Calculated properties

DFT-PBE gives Ta₂NbC₃ in Immm a d_max from Ta to its first coordination shell of 2.240 angstrom.
DFT-PBE gives orthorhombic TaNi₃ (ε_[001] = +1%, uniaxial) a d_max from Ta to its first coordination shell of 2.661 angstrom and a ⟨ε⊥⟩ of -0.305 %.
DFT-r2SCAN predicts that Ta₃NbC₄ in C2/m (+2% (001) biaxial strain) has a d_max from Ta to its first coordination shell of 2.270 angstrom and a relative change in the (001) interplanar spacing of -1.078 %.
DFT-PBE gives Ta₃Nb₃C₂N₄ in Pm (-0.5% (010) biaxial strain) a d_max from Ta to its first coordination shell of 2.192 angstrom and a relative change in the (010) interplanar spacing of 0.219 %.
PBE+D3(BJ) predicts that Hf₂TaS₅Se in Cm (+3% (001) biaxial strain) has a d_max from Ta to its first coordination shell of 2.589 angstrom and a relative change in the (001) interplanar spacing of -1.116 %.
DFT-PBEsol predicts that TiTa in Cmmm has a d_max from Ta to its first coordination shell of 2.806 angstrom.
DFT (LDA) predicts that Ta₂O₅ (ditantalum pentoxide) in C2/m (-1.5% (001) biaxial strain) has a d_max from Ta to its first coordination shell of 2.129 angstrom and a relative change in the (001) interplanar spacing of 1.749 %.
DFT-PBE gives HfTaSi in Amm2 a d_max from Ta to its first coordination shell of 2.981 angstrom.
DFT-r2SCAN gives TaVCN in Pmm2 (ε_[100] = -0.75%, uniaxial) a d_max from Ta to its first coordination shell of 2.236 angstrom and a ⟨ε⊥⟩ of 0.128 %.
DFT-PBE gives TaSbO₅ in Cmmm (at 5 GPa) a d_max from Ta to its first coordination shell of 1.920 angstrom and a (V − V0)/V0 of -3.966 %.
DFT-r2SCAN gives Ta₂NbSi₆ in C222 (+3% (001) biaxial strain) a d_max from Ta to its first coordination shell of 2.926 angstrom and a relative change in the (001) interplanar spacing of -0.942 %.
DFT-r2SCAN gives AgLiTa₂S₆ in Cmmm (at 3 GPa) a d_max from Ta to its first coordination shell of 2.420 angstrom and a (V − V0)/V0 of -3.360 %.
DFT (LDA) predicts that TaNb₂C₃ in Immm (-1% (001) biaxial strain) has a d_max from Ta to its first coordination shell of 2.192 angstrom and a relative change in the (001) interplanar spacing of 0.658 %.
DFT-PBEsol gives Ta₂S₅ in C2/m (at 0.5 GPa) a d_max from Ta to its first coordination shell of 2.748 angstrom and a (V − V0)/V0 of -1.010 %.
DFT-PBEsol predicts that Ta₃VO₁₀ in Pm (-1.6% (001) biaxial strain) has a d_max from Ta to its first coordination shell of 2.270 angstrom and a relative change in the (001) interplanar spacing of 1.257 %.
DFT-r2SCAN predicts that TiNb₂TaC₄ in P2/m (-0.8% (010) biaxial strain) has a d_max from Ta to its first coordination shell of 2.211 angstrom and a relative change in the (010) interplanar spacing of 0.467 %.
DFT-r2SCAN predicts that Ta2Nb3C5 in Immm (-0.75% uniaxial strain along [100]) has a d_max from Ta to its first coordination shell of 2.242 angstrom and a ⟨ε⊥⟩ of 0.173 %.
DFT-PBE gives M'-yttrium orthotantalate in P2/c (at 15 GPa) a d_max from Ta to its first coordination shell of 2.217 angstrom and a (V − V0)/V0 of -8.659 %.
DFT-PBE gives TaSiCSn in Pmm2 (-1.5% uniaxial strain along [001]) a d_max from Ta to its first coordination shell of 3.129 angstrom.
DFT-PBEsol gives KNaTaNbO6 in Pmmm a d_max from Ta to its first coordination shell of 1.986 angstrom.
r²SCAN+D3(BJ) predicts that Hf₂ZrTaSe₈ in P2/m (ε_[010] = +1%, uniaxial) has a d_max from Ta to its first coordination shell of 2.629 angstrom.
DFT-PBEsol predicts that VTaO₄ in Cmmm (at 15 GPa) has a d_max from Ta to its first coordination shell of 1.979 angstrom and a (V − V0)/V0 of -5.618 %.
DFT-PBEsol predicts that TaNbP2 in Pc (-2% biaxial strain in the (001) plane) has a d_max from Ta to its first coordination shell of 2.505 angstrom and a relative change in the (001) interplanar spacing of 1.901 %.
DFT-r2SCAN gives LaTaN2O in Fmmm (-1% uniaxial strain along [010]) a d_max from Ta to its first coordination shell of 2.074 angstrom and a ⟨ε⊥⟩ of 0.231 %.
DFT-r2SCAN gives Ta₄Nb₂N₃ in Cm (+2% (001) biaxial strain) a d_max from Ta to its first coordination shell of 2.180 angstrom and a relative change in the (001) interplanar spacing of -1.587 %.
DFT-PBE gives TaTiN₂ in Imm2 a d_max from Ta to its first coordination shell of 2.195 angstrom.
DFT-PBEsol predicts that TaW in Cmmm has a d_max from Ta to its first coordination shell of 2.792 angstrom.
DFT-PBEsol gives Ta₂NbPS₁₀ in Pmm2 (at 1.5 GPa) (remark: doubtful: the cells may differ in a second way, such as a distortion that only some of them made, so their differences needn't come from the stated change) a d_max from Ta to its first coordination shell of 2.487 angstrom and a (V − V0)/V0 of -2.841 %.
PBE+D3(BJ) predicts that TaMo₃S₆Se₂ in Pm (+1% (001) biaxial strain) has a d_max from Ta to its first coordination shell of 2.570 angstrom and a relative change in the (001) interplanar spacing of -0.297 %.
DFT-PBE predicts that TaNbN₂ in C2 (+0.5% (010) biaxial strain) has a d_max from Ta to its first coordination shell of 2.180 angstrom and a relative change in the (010) interplanar spacing of -0.346 %.
PBE+D3(BJ) gives TaWSe₄ in C2/m (ε_[001] = +1%, uniaxial) (remark: doubtful: the cell may not be fully relaxed) a d_max from Ta to its first coordination shell of 2.595 angstrom.
DFT-PBE predicts that AgLiTa₂O₆ in Cmmm (at 6 GPa) has a d_max from Ta to its first coordination shell of 1.992 angstrom and a (V − V0)/V0 of -3.514 %.